Computed values

Within PET-OMat-S (machine-learned potential), IrSnTe [P21/c] is found to have a lowest Γ-point phonon frequency excluding acoustic modes (imaginary reported as negative) of 63.87 cm^-1.
Within HSE06+D3, Cl<sub>4</sub>Pb [No. 121] is found to have a lowest Γ-point phonon frequency excluding acoustic modes (imaginary reported as negative) of 49.18 cm^-1.
Ca5TeSe4 [Immm] was studied in DFT-PBEsol, where its lowest Γ-point phonon frequency excluding acoustic modes (imaginary reported as negative) equals 65.62 cm^-1, its orientationally averaged electronic relative permittivity ε<sub>r</sub>,∞ equals 6.083 and its direction-averaged n(0) equals 2.466.
Within DFT (r2SCAN), NaO<sub>2</sub>Y [No. 194] (under uniaxial strain of -1% in the [11-20] direction) is found to have a lowest Γ-point phonon frequency excluding acoustic modes (imaginary reported as negative) of 35.96 cm^-1, an orientationally averaged electronic relative permittivity ε<sub>r</sub>,∞ of 3.333 and a direction-averaged n(0) of 1.826.
Ag<sub>2</sub>Ga<sub>2</sub>MgSr [No. 164] was studied in DFT-PBEsol, where its lowest Γ-point phonon frequency excluding acoustic modes (imaginary reported as negative) equals 67.44 cm^-1, its basal-plane resistivity due to electron-phonon scattering at room temperature equals 11.31 micro-ohm cm, its phonon-limited resistivity along the c axis at room temperature equals 63.25 micro-ohm cm, its electron-phonon coupling parameter equals 0.417 and its electron MFP at room temperature equals 9.302 nm.
orthorhombic B<sub>2</sub>Ru (+2.25% shear, axes [001] and [100]) was studied in DFT-PBEsol, where its lowest Γ-point phonon frequency excluding acoustic modes (imaginary reported as negative) equals 139.9 cm^-1.
Sc2GaAl3 [R-3m] was studied in hybrid DFT (HSE06), where its lowest Γ-point phonon frequency excluding acoustic modes (imaginary reported as negative) equals 117.0 cm^-1.
Within DFT (r2SCAN), Sr2CoRuFe2Si4 [C222] is found to have a lowest Γ-point phonon frequency excluding acoustic modes (imaginary reported as negative) of 123.0 cm^-1.
BaAu2Si2 [I4/mmm] was studied in DFT (r2SCAN), where its lowest Γ-point phonon frequency excluding acoustic modes (imaginary reported as negative) equals 45.07 cm^-1.
Al5N2P3 [R3m] was studied in DFT-PBEsol, where its lowest Γ-point phonon frequency excluding acoustic modes (imaginary reported as negative) equals 69.39 cm^-1.
Within DFT-PBEsol, Rb<sub>2</sub>SbTe<sub>4</sub>Y [No. 10] (at the lattice parameters of K<sub>2</sub>YSbTe<sub>4</sub>) is found to have a lowest Γ-point phonon frequency excluding acoustic modes (imaginary reported as negative) of 36.68 cm^-1, an orientationally averaged electronic relative permittivity ε<sub>r</sub>,∞ of 9.487 and a direction-averaged n(0) of 3.080.
F<sub>6</sub>KRu [No. 148] was studied in DFT (r2SCAN) (remark: doubtful), where its lowest Γ-point phonon frequency excluding acoustic modes (imaginary reported as negative) equals 31.44 cm^-1.